Simulation summary

[B3LYP] Al5InP2As3Sb in Cm (remark: doubtful: it includes the strain energy of another functional's geometry): ΔE_mix vs. Cm In6P2As3Sb and Cm Al6P2As3Sb = 17.39 meV per atom